Calculated properties

Compound & Case & Method & Average Bader charge of Ce [e] & Average Bader charge of Zr [e] & Average Bader charge of O [e] \\
\hline
monoclinic ZrO$_2$, space group P21/c, with Ce substituted on 6.25% of the cation sublattice & ε$_{xx}$ = ε$_{yy}$ = +1% referred to the polar phase's (001) plane, this phase's own lowest-energy orientation, one SQS realization, Zr$_{30}$Ce$_2$O$_{64}$ & r2SCAN+rVV10 & 2.41 & 2.68 & -1.33 \\